{"compound": "SnSi2CGe2", "space_group": "I-4m2", "method": "DFT (PBEsol)", "remark": "doubtful", "average DOS within approximately ±0.2 eV of the Fermi level [states/eV per atom]": 0.318}
{"compound": "Pt2Si", "space_group": "Fm-3m, cubic", "method": "WC", "average DOS within approximately ±0.2 eV of the Fermi level [states/eV per atom]": 0.578, "average Fermi velocity [10⁵ m/s]": 5.055}
{"compound": "Ru9Pt", "space_group": "P-6m2", "system": "-1.5% biaxial strain in the (10-10) plane", "method": "DFT (PBE)", "average DOS within approximately ±0.2 eV of the Fermi level [states/eV per atom]": 0.839}
{"compound": "TaWC2", "space_group": "P4/mmm, tetragonal", "system": "+3.6% biaxial strain parallel to (100), zero out-of-plane strain", "method": "DFT (r2SCAN)", "average DOS within approximately ±0.2 eV of the Fermi level [states/eV per atom]": 0.439, "average Fermi velocity [10⁵ m/s]": 7.698, "average in-plane normal stress (+ tensile, − compressive) [GPa]": 25.29}